Calculated properties

With r2SCAN, we obtain for VWTa2C2 in Pm an average of the 3 shortest interatomic distances from the V site of 2.052 Å.
Calculations on Co2NbTaGe2 in P-4m2 with r2SCAN yield a highest Γ-point phonon frequency of the simulation cell of 315.7 cm^-1.
With r2SCAN, we obtain for SnAgNi2 in Cmcm a bulk resistivity at room temperature of 12.3 μΩ cm.
With r2SCAN, we obtain for BiZn3Sr3As2H3 in R3 a V/N of 19.9 Å3/atom.